* Au1 Na1 Se2 (#14): r2SCAN average Na Bader charge 0.86 e, average Au Bader charge 0.16 e, average Se Bader charge -0.51 e
* P4 Si1 Sr4 (#137): r²SCAN+rVV10 average Sr Bader charge 1.43 e, average Si Bader charge 1.72 e, average P Bader charge -1.86 e
* In1 P1 Ra1 (#62): r²SCAN+rVV10 average Ra Bader charge 1.35 e, average In Bader charge 0.13 e, average P Bader charge -1.49 e
* B6 Hf2 Y1 (#191): r2SCAN average Y Bader charge 1.58 e, average Hf Bader charge 1.69 e, average B Bader charge -0.83 e
* Na2Cr3Cl8 (C2/m): r²SCAN+U+rVV10 average Na Bader charge 0.89 e, average Cr Bader charge 1.39 e, average Cl Bader charge -0.74 e
* H3 N1 O6 Sr2 (#189): r2SCAN average Sr Bader charge 1.65 e, average N Bader charge 0.88 e, average H Bader charge 0.53 e, average O Bader charge -0.96 e
* Ga1 Mg1 Sr1 (#12): r2SCAN average Sr Bader charge 1.28 e, average Mg Bader charge 0.80 e, average Ga Bader charge -2.08 e
* C12H10BrNO (#2): r²SCAN+rVV10 average C Bader charge 0.15 e, average H Bader charge 0.09 e, average O Bader charge -1.19 e, average N Bader charge -1.31 e, average Br Bader charge -0.17 e
* Fe1 Rh1 Zr2 (#123): r2SCAN average Zr Bader charge 1.39 e, average Fe Bader charge -1.22 e, average Rh Bader charge -1.57 e
* ZnAl5 (Cm): r2SCAN average Zn Bader charge -0.49 e, average Al Bader charge 0.10 e
* Ag5 In2 Mg2 (#38): r2SCAN average Mg Bader charge 1.53 e, average Ag Bader charge -0.60 e, average In Bader charge -0.03 e
* bismuth oxytelluride (Bi2O2Te) (#139): r2SCAN average Bi Bader charge 1.69 e, average O Bader charge -1.24 e, average Te Bader charge -0.90 e